| crystal | space group | system | theory | approximate relative contribution of scandium to the PDOS at EF [%] | approximate relative contribution of aluminum to the PDOS at EF [%] | approximate relative contribution of silicon to the PDOS at EF [%] |
|---|---|---|---|---|---|---|
| Al3Sc | Pm-3m | randomly placed Si atoms on Al sites, 5.8 per 100 lattice sites, or 8% of the Al sites | r²SCAN on PBEsol geometries | 66 | 30 | 5 |